We ran transition-state theory on r2SCAN+rVV10 on the reaction HfCl4 → HfCl4 (which only trades Cl with the surface, and is left with no bond to it) on Si(100) (2×1) reconstructed surface with every dimer atom capped by one Cl (1.18 nm² cell, gas at 10 Pa) (remark: this method missed its lab check on sticking probabilities) and found that its k_B T² d ln k/dT for the reaction from the adsorbed state at 250 °C is 0.84 eV, its base-10 logarithm of the Arrhenius A factor for reaction from the adsorbed precursor state in s⁻¹ at 250 °C is 11.3, its log10 of the forward rate constant from the adsorbed state (s⁻¹) at 250 °C is 3.2 and its log10 of the forward rate per site in s⁻¹ at 250 °C, ignoring the reverse reaction is -6.6.
When the gas-phase dissociative ionization e⁻ + MoCpMe(CO)3 → MoMe(CO)3⁺ + Cp + 2 e⁻ is calculated with r2SCAN-D4//ωB97X-D3(BJ) (remark: not checked against measurements), the thermochemical threshold at 0 K is 11.31 eV.